DFT results

When a C atom (bonded to N and 2 C; C-N 1.35 Å, C-C 1.40 to 1.41 Å) of intact adsorbed benzotriazole on hydroxylated m-HfO2(-111) slab with 2.3 singly coordinated and 2.3 bridge-bonded OH groups per nm² of surface (adsorption density 0.76 nm⁻²) is calculated with PBEsol ΔSCF on r2SCAN+rVV10 geometries (remark: its lab check passed, but had no case like this), the core-level C 1s binding energy (from the vacuum level of the adsorbate-free surface, calibrated to one measured line) is 291.38 eV. When a C atom (bonded to 2 H, O and C) of intact adsorbed EtOH on bare GaN(10-10) (coverage 1.01 per nm²) is calculated with r2SCAN ΔSCF on r2SCAN+rVV10 geometries (remark: its lab check passed, but had no case like this; at best metastable, as a reacted form is lower), the core-level C 1s binding energy (from the vacuum level of the adsorbate-free surface, calibrated to one measured line) is 291.61 eV. When a C atom (bonded to 3 H and C; C-C 1.52 Å; 2.9 Å above the adsorbate-free surface's top heavy atom) of intact adsorbed AlEt3 on bare Ir(111) (coverage 0.98 per nm²) is calculated with r2SCAN ΔSCF on r2SCAN+rVV10 geometries (remark: its lab check passed, but had no case like this; partly dissociated, with a bond stretched by over 18%), the core-level C 1s binding energy (from the Fermi level, calibrated to one measured line) is 284.03 eV. When a C atom (in C10H31N5Ta; bonded to 3 H and N; one of 10 alike) of reacted Ta(NMe2)5 (turned into C10H31N5Ta (with H from the slab, on Ga and O)) on amorphous InGaZnO4 with 6.9 OH groups/nm² (adsorption density 0.86 nm⁻²) is calculated with HSE06 ΔSCF on r2SCAN+rVV10 geometries (remark: its lab check passed, but had no case like this; one small patch, and a learned potential made the glass; the surface is metastable, as it has a lower form; other products may be lower), the core-level C 1s binding energy (from the vacuum level of the adsorbate-free surface, calibrated to one measured line) is 290.70 eV. When a C atom (bonded to 2 H and 2 C, and to Ru of the surface) of intact adsorbed 3-hexyne on bare (0001)-oriented ruthenium surface (adsorption density 0.99 nm⁻²) is calculated with RPBE ΔSCF on r2SCAN+rVV10 geometries (remark: its lab check passed, but had no case like this), the core-level C 1s binding energy (from the Fermi level, calibrated to one measured line) is 284.83 eV. When a C atom (bonded to 3 H and Si; one of 2 alike) of intact adsorbed SiMe2(NMe2)2 on bare RuAl(110) (coverage 1.00 per nm²) is calculated with RPBE ΔSCF on r2SCAN+rVV10 geometries (remark: its lab check passed, but had no case like this; the hole is probably overscreened in this small cell), the core-level C 1s binding energy (from the Fermi level, calibrated to one measured line) is 284.53 eV. We ran r2SCAN ΔSCF on r2SCAN+rVV10 geometries on a C atom (bonded to O and 2 C, and to Rh of the surface; C-O 1.37 Å, C-C 1.47 to 1.52 Å, C-surface Rh 2.12 Å) of intact adsorbed hexafluoroacetylacetone (enol) on bare (111)-oriented rhodium surface (adsorption density 1.01 nm⁻²) (remark: its lab check passed, but had no case like this) and found that its core-level C 1s binding energy (from the Fermi level, calibrated to one measured line) is 285.34 eV. When a C atom (bonded to 2 O and C, and to Si of the surface) of intact adsorbed acetic acid on clean (010)-oriented NiSi surface (Pnma convention, b shorter than a and c) (adsorption density 0.89 nm⁻²) is calculated with PBEsol ΔSCF on r2SCAN+rVV10 geometries (remark: its lab check passed, but had no case like this; the thin slab distorts; the surface is metastable, as it has a lower form; at best metastable, as a reacted form is lower), the core-level C 1s binding energy (from the Fermi level, calibrated to one measured line) is 286.92 eV. When a C atom (in C2H6N; bonded to 3 H and N; one of 2 alike) of reacted Sn(NMe2)4 (split into C6H18N3Sn (on Co and Si) and C2H6N (on Si)) on clean CoSi2(111) with the surface stacking sequence Si/Co/Si (adsorption density 0.91 nm⁻²) is calculated with r2SCAN ΔSCF on r2SCAN+rVV10 geometries (remark: its lab check passed, but had no case like this; other products may be lower), the core-level C 1s binding energy (from the Fermi level, calibrated to one measured line) is 285.30 eV. We ran r2SCAN ΔSCF on r2SCAN+rVV10 geometries on a C atom (in C2H5S; bonded to 2 H, C and S) of the adsorbed product of the step OH* + EtSH → SEt* + H2O on hydroxylated bixbyite In2O3(111), with 3.4 bridging OH per nm² (coverage 0.56 per nm²) (remark: its lab check passed, but had no case like this; the product may have lower forms) and found that its core-level C 1s binding energy (from the vacuum level of the adsorbate-free surface, calibrated to one measured line) is 289.63 eV. When a C atom (bonded to 3 H and Si; one of 6 alike) of intact adsorbed SiMe3(NHSiMe3) on bare α-Al2O3(0001) (coverage 0.73 per nm²) is calculated with r2SCAN ΔSCF on r2SCAN+rVV10 geometries (remark: its lab check passed, but had no case like this), the core-level C 1s binding energy (from the vacuum level of the adsorbate-free surface, calibrated to one measured line) is 289.26 eV. When a C atom (bonded to 3 H and N) of intact adsorbed MeNHNH2 on bare (111)-oriented copper surface (adsorption density 1.14 nm⁻²) is calculated with RPBE ΔSCF on r2SCAN+rVV10 geometries (remark: its lab check passed, but had no case like this; the hole is probably overscreened in this small cell), the core-level C 1s binding energy (from the Fermi level, calibrated to one measured line) is 286.53 eV. When a C atom (bonded to 3 H and N; one of 2 alike) of intact adsorbed HNMe2 on pristine MgO (100) facet (adsorption density 0.71 nm⁻²) is calculated with r2SCAN ΔSCF on r2SCAN+rVV10 geometries, the core-level C 1s binding energy (from the vacuum level of the adsorbate-free surface, calibrated to one measured line) is 290.91 eV. When a C atom (bonded to 3 H and C; one of 4 alike) of gaseous diisopropyltellurium (Te(iPr)2) (isolated, in vacuum) is calculated with RPBE ΔSCF on r2SCAN+rVV10 geometries (remark: its lab check passed, but lacked some of these elements), the core-level C 1s binding energy (from the vacuum level, calibrated to one measured line) is 290.39 eV and the core-level C 1s binding-energy shift (relative to C bonded to 4 H in gaseous CH4) is -0.45 eV. When a C atom (in C12H11Mo; bonded to H and 2 C, and to Mo of the surface) of reacted Mo(C6H6)2 (split into C12H11Mo (on Mo) and H (on Mo)) on bare (110)-oriented molybdenum surface (adsorption density 0.89 nm⁻²) is calculated with RPBE ΔSCF on r2SCAN+rVV10 geometries (remark: its lab check passed, but had no case like this; other products may be lower), the core-level C 1s binding energy (from the Fermi level, calibrated to one measured line) is 284.06 eV. When a C atom (in C4H4S; bonded to H, C and S, and to Co of the surface) of reacted thiophene (rearranged) on bare Co(0001) (coverage 1.19 per nm²) is calculated with PBEsol ΔSCF on r2SCAN+rVV10 geometries (remark: its lab check passed, but had no case like this; other products may be lower), the core-level C 1s binding energy (from the Fermi level, calibrated to one measured line) is 284.30 eV. We ran PBEsol ΔSCF on r2SCAN+rVV10 geometries on a C atom (in C11H25HfN3; bonded to H, 2 C and Hf; one of 5 alike) of reacted HfCp(NMe2)3 (turned into C11H25HfN3 (with H2 from the slab, on O)) on OH-terminated α-quartz SiO2(0001) with 9.7 OH nm⁻² as geminal silanols (adsorption density 0.70 nm⁻²) (remark: its lab check passed, but had no case like this; other products may be lower) and found that its core-level C 1s binding energy (from the vacuum level of the adsorbate-free surface, calibrated to one measured line) is 290.98 eV. When a C atom (bonded to H, C, Si and Cu) of gaseous (hexafluoroacetylacetonato)(vinyltrimethylsilane)copper (Cu(hfac)(vtms)) (isolated, in vacuum) is calculated with RPBE ΔSCF on r2SCAN+rVV10 geometries (remark: its lab check passed, but lacked some of these elements), the core-level C 1s binding energy (from the vacuum level, calibrated to one measured line) is 290.06 eV and the core-level C 1s binding-energy shift (relative to C bonded to 4 H in gaseous CH4) is -0.78 eV. When a C atom (bonded to 3 H and C; C-C 1.54 Å; the higher in binding energy of 2 such; one of 2 alike) of gaseous 2,2,6,6-tetramethyl-3,5-heptanedione (enol) (Hthd) (isolated, in vacuum) is calculated with r2SCAN ΔSCF on r2SCAN+rVV10 geometries, the core-level C 1s binding energy (from the vacuum level, calibrated to one measured line) is 290.43 eV, the core-level C 1s binding-energy shift (relative to C bonded to 4 H in gaseous CH4) is -0.41 eV, the initial-state part of the C 1s shift (relative to C bonded to 4 H in gaseous CH4) is 0.50 eV and the final-state (screening) part of the C 1s shift (relative to C bonded to 4 H in gaseous CH4) is -0.91 eV. We ran r2SCAN ΔSCF on r2SCAN+rVV10 geometries on a C atom (in C8H10O2Ru; bonded to 2 H, C and Ru; one of 2 alike) of the adsorbed product of the step Ru(dmbd)(CO)3 → Ru(dmbd)(CO)2* + CO* (dmbd = 2,3-dimethylbutadiene) on bare (111)-oriented aluminum surface (adsorption density 0.91 nm⁻²) (remark: its lab check passed, but had no case like this; the product may have lower forms) and found that its core-level C 1s binding energy (from the Fermi level, calibrated to one measured line) is 284.21 eV. We ran PBEsol ΔSCF on r2SCAN+rVV10 geometries on a C atom (in C8H10O2Ru; bonded to O and Ru; one of 2 alike) of the adsorbed product of the step Ru(dmbd)(CO)3 → Ru(dmbd)(CO)2* + CO (dmbd = 2,3-dimethylbutadiene) on β-Si3N4(0001) slab terminated by 6.0 NH2 and 6.0 NH per square nanometer of surface (adsorption density 0.67 nm⁻²) (remark: its lab check passed, but had no case like this; the product may have lower forms) and found that its core-level C 1s binding energy (from the vacuum level of the adsorbate-free surface, calibrated to one measured line) is 290.45 eV. We ran r2SCAN ΔSCF on r2SCAN+rVV10 geometries on a C atom (in C6H18HfN3; bonded to 3 H and N; one of 6 alike) of the adsorbed product of the step O-H* + Hf(NMe2)4 → O-Hf(NMe2)3* + HNMe2 on hydroxyl-covered wurtzite-type ZnO(0001) bearing 5.6 bridge-bonded OH groups per square nanometer (adsorption density 0.92 nm⁻²) (remark: its lab check passed, but had no case like this; the slab has an unscreened polarization field; the slab's own field lowers the top's lines by roughly 0.2 eV against the substrate's; the product may have lower forms) and found that its core-level C 1s binding energy (from the vacuum level of the adsorbate-free surface, calibrated to one measured line) is 289.04 eV. We ran HSE06 ΔSCF on r2SCAN+rVV10 geometries on a C atom (bonded to H and 2 C; one of 5 alike) of intact adsorbed aniline on bare monoclinic ZrO2(-111) (coverage 0.75 per nm²) (remark: its lab check passed, but had no case like this) and found that its core-level C 1s binding energy (from the vacuum level of the adsorbate-free surface, calibrated to one measured line) is 290.10 eV. We ran RPBE ΔSCF on r2SCAN+rVV10 geometries on a C atom (bonded to H and 2 C) of gaseous 4-methylamino-3-penten-2-one (Hacnac) (isolated, in vacuum) and found that its core-level C 1s binding energy (from the vacuum level, calibrated to one measured line) is 289.26 eV and its core-level C 1s binding-energy shift (relative to C bonded to 4 H in gaseous CH4) is -1.58 eV. When a C atom (in C5H9N2, which has no bond to the surface; bonded to H and 2 N) of reacted 1,3-dimethylimidazol-2-ylidene (turned into C5H9N2 (with H from the slab, with no bond to the surface)) on 4H-SiC(0001), with one OH on each top Si atom (coverage 1.02 per nm²) is calculated with r2SCAN ΔSCF on r2SCAN+rVV10 geometries (remark: an idealized termination; other products may be lower), the core-level C 1s binding energy (from the vacuum level of the adsorbate-free surface, calibrated to one measured line) is 292.57 eV, the core-level C 1s binding-energy shift (relative to the substrate's own line) is 4.92 eV, the initial-state part of the C 1s shift (relative to the substrate's own line) is 3.63 eV and the final-state (screening) part of the C 1s shift (relative to the substrate's own line) is 1.29 eV. When a C atom (in C6H10; bonded to 2 H and 2 C; one of 2 alike) of reacted 3-hexyne (inserted into a surface Si-Si bond) on (2×1)-reconstructed Si(100) surface with each dimer atom capped by one H (adsorption density 0.85 nm⁻²) is calculated with PBEsol ΔSCF on r2SCAN+rVV10 geometries (remark: other products may be lower), the core-level C 1s binding energy (from the vacuum level of the adsorbate-free surface, calibrated to one measured line) is 289.54 eV. When a C atom (bonded to 3 H and Si; one of 2 alike) of gaseous bis(dimethylamino)dimethylsilane (SiMe2(NMe2)2) (isolated molecule) is calculated with PBEsol ΔSCF on r2SCAN+rVV10 geometries, the core-level C 1s binding energy (from the vacuum level, calibrated to one measured line) is 289.63 eV and the core-level C 1s binding-energy shift (relative to C bonded to 4 H in gaseous CH4) is -1.21 eV. We ran RPBE ΔSCF on r2SCAN+rVV10 geometries on a C atom (bonded to H, 2 C and Ti; one of 5 alike) of gaseous (cyclopentadienyl)tris(dimethylamido)titanium (TiCp(NMe2)3) (isolated, in vacuum) and found that its core-level C 1s binding energy (from the vacuum level, calibrated to one measured line) is 289.63 eV and its core-level C 1s binding-energy shift (relative to C bonded to 4 H in gaseous CH4) is -1.21 eV. When a C atom (bonded to 3 F and C; C-F 1.34 to 1.35 Å, C-C 1.51 Å) of intact adsorbed hexafluoroacetylacetone (enol) on bare W(110) (coverage 0.88 per nm²) is calculated with r2SCAN ΔSCF on r2SCAN+rVV10 geometries (remark: its lab check passed, but had no case like this), the core-level C 1s binding energy (from the Fermi level, calibrated to one measured line) is 291.41 eV. When a C atom (bonded to H and 2 C, and to Ni of the surface) of intact adsorbed hexafluoroacetylacetone (enol) on pristine NiAl (110) facet (adsorption density 1.08 nm⁻²) is calculated with r2SCAN ΔSCF on r2SCAN+rVV10 geometries (remark: its lab check passed, but had no case like this), the core-level C 1s binding energy (from the Fermi level, calibrated to one measured line) is 284.56 eV. We ran RPBE ΔSCF on r2SCAN+rVV10 geometries on a C atom (bonded to 3 H and C; one of 2 alike) of gaseous diethyl sulfide (Et2S) (isolated, in vacuum) and found that its core-level C 1s binding energy (from the vacuum level, calibrated to one measured line) is 290.63 eV and its core-level C 1s binding-energy shift (relative to C bonded to 4 H in gaseous CH4) is -0.21 eV. We ran r2SCAN ΔSCF on r2SCAN+rVV10 geometries on a C atom (in C4H12N, which has no bond to the surface; bonded to 2 H and 2 C; one of 2 alike) of reacted BuNH2 (turned into C4H12N (with H from the slab, with no bond to the surface)) on TiN(111), with a full layer of O in the places of the next N, and H on one O in three (coverage 1.08 per nm²) (remark: its lab check passed, but had no case like this; an idealized termination; other products may be lower; the hole is probably overscreened in this small cell; a charge-transfer final state, so the main line may lie higher) and found that its core-level C 1s binding energy (from the Fermi level, calibrated to one measured line) is 286.64 eV.